Calculated properties

Q: What does GGA-PBE give for HfMo2Ti2 (No. 166)?
A: The ΔEf is -0.1 eV atom⁻¹.

Task: estimate the GGA-PBE result for BF4Rb (No. 215).
Answer: ΔEf -3.0 eV atom⁻¹
When BF4Rb (Pnma) is measured, the formation enthalpy is -1880 kJ/mol.

Q: What does r2SCAN+rVV10 give for Ag2BiI3Te (No. 8)?
A: The ΔEf is -0.3 eV atom⁻¹.

Task: estimate the r2SCAN+rVV10 result for As3Cs3Na2Rb4 (No. 164).
Answer: ΔEf -0.4 eV atom⁻¹

Task: estimate the r²SCAN result for ordered Sr0.5Ca0.5ZrO3 (No. 26).
Answer: ΔEf -3.6 eV atom⁻¹

Task: estimate the GGA-PBE result for Li2VSiO5 (P4/nmm).
Answer: ΔEf -2.4 eV atom⁻¹

Q: What does r²SCAN give for H6Ni2U (No. 191) (spin-paired calculation)?
A: The ΔEf is -0.2 eV atom⁻¹.

Task: estimate the r²SCAN result for PdTmZn (No. 62).
Answer: ΔEf -0.8 eV atom⁻¹

Q: What does r²SCAN give for B4BeN4O (No. 160)?
A: The ΔEf is -1.6 eV atom⁻¹.

Task: estimate the GGA-PBE result for OS2Y2 (No. 14).
Answer: ΔEf -2.6 eV atom⁻¹

Q: What does r²SCAN give for ClLuS (No. 14)?
A: The ΔEf is -2.4 eV atom⁻¹.

Q: What does r2SCAN+rVV10 give for BaBiBrO2 (No. 141)?
A: The ΔEf is -2.2 eV atom⁻¹.

Task: estimate the GGA-PBE result for SrAlBO4 (Cc).
Answer: ΔEf -2.8 eV atom⁻¹

Q: What does GGA-PBEsol give for NiS2Ti (No. 156)?
A: The ΔEf is -1.1 eV atom⁻¹.

Q: What does r2SCAN+rVV10 give for ordered Bi2Se1.5S1.5 (No. 11)?
A: The ΔEf is -0.4 eV atom⁻¹.

Q: What does HSEsol give for RbCdSb (P63/mmc)?
A: The ΔEf is -0.4 eV atom⁻¹.

Task: estimate the r2SCAN+rVV10 result for Fe3Mg4O7 (No. 166).
Answer: ΔEf -2.3 eV atom⁻¹

Task: estimate the r2SCAN+rVV10 result for Br2CCu2O3 (No. 5).
Answer: ΔEf -0.8 eV atom⁻¹

Q: What does r2SCAN+rVV10 give for Cs2SrCaBi2 (Pmc21)?
A: The ΔEf is -0.9 eV atom⁻¹.

Task: estimate the GGA-PBE result for LaMgSi2 (No. 141).
Answer: ΔEf -0.6 eV atom⁻¹

Task: estimate the r²SCAN result for Ce3Si (Pm-3m).
Answer: ΔEf -0.4 eV atom⁻¹

Task: estimate the r²SCAN result for Al4ScZr (No. 186).
Answer: ΔEf -0.6 eV atom⁻¹

Task: estimate the GGA-PBE result for double perovskite Ba2MnO6W.
Answer: ΔEf -2.5 eV atom⁻¹

Task: estimate the r2SCAN+U result for CoCuF6Mn (No. 4).
Answer: ΔEf -2.3 eV atom⁻¹